[r²SCAN+rVV10] SnMgAsP (I212121, orthorhombic): modulus of elasticity in shear = 26.7 GPa, Young's modulus (Y) = 69.6 GPa, transverse contraction ratio = 0.30, crystal density = 3.97 g/cc, bulk modulus (K) = 59.3 GPa, universal anisotropy index A^U = 0.81
[r²SCAN+rVV10] ordered ZnTe0.5Se0.5 (Cm, monoclinic): modulus of elasticity in shear = 27.3 GPa, Young's modulus (Y) = 70.9 GPa, transverse contraction ratio = 0.30, crystal density = 5.57 g/cc, bulk modulus (K) = 59.2 GPa, universal anisotropy index A^U = 0.79
[r²SCAN] Zr3Sc2C4 (C2/m, monoclinic): modulus of elasticity in shear = 118 GPa, Young's modulus (Y) = 284 GPa, transverse contraction ratio = 0.20, crystal density = 5.21 g/cc, bulk modulus (K) = 157 GPa, universal anisotropy index A^U = 0.06
[r²SCAN+U+rVV10] C2H6CoO6 (P21/c): modulus of elasticity in shear = 12.7 GPa, Young's modulus (Y) = 33.4 GPa, transverse contraction ratio = 0.32, crystal density = 2.23 g/cc, bulk modulus (K) = 28.8 GPa, universal anisotropy index A^U = 1.2
[r²SCAN] Zn3Au4Ag2 (C2/m, monoclinic): modulus of elasticity in shear = 25.6 GPa, Young's modulus (Y) = 72.0 GPa, transverse contraction ratio = 0.40, crystal density = 13.6 g/cc, bulk modulus (K) = 126 GPa, universal anisotropy index A^U = 4.0
[r²SCAN] PdIr4La2As3 (P-4m2, tetragonal): modulus of elasticity in shear = 57.6 GPa, Young's modulus (Y) = 155 GPa, transverse contraction ratio = 0.35, crystal density = 12.2 g/cc, bulk modulus (K) = 168 GPa, universal anisotropy index A^U = 0.08
[r²SCAN+rVV10] BiGaBa2As (P21/m, monoclinic): modulus of elasticity in shear = 12.4 GPa, Young's modulus (Y) = 31.8 GPa, transverse contraction ratio = 0.28, crystal density = 5.86 g/cc, bulk modulus (K) = 22.4 GPa, universal anisotropy index A^U = 1.3
[r²SCAN] ZnV6 (R-3, rhombohedral): modulus of elasticity in shear = 56.8 GPa, Young's modulus (Y) = 150 GPa, transverse contraction ratio = 0.32, crystal density = 6.52 g/cc, bulk modulus (K) = 139 GPa, universal anisotropy index A^U = 0.16